HSE gives Al on Hf's site next to W on Hf's site in monoclinic HfO2 in P21/c (charge -2, spin 3/2, about C1 symmetry, nucleus: Hf with 7 O at 2.03 to 2.27 Å, 3.12 Å from the atom with the most spin) (remark: hardly checked against measurements for such a metal; the isotropic part lacks core polarization) an isotropic ¹⁷⁷Hf hyperfine coupling a of 6.60 MHz and an axial ¹⁷⁷Hf hyperfine coupling b (A∥ = a + 2b) of 0.15 MHz.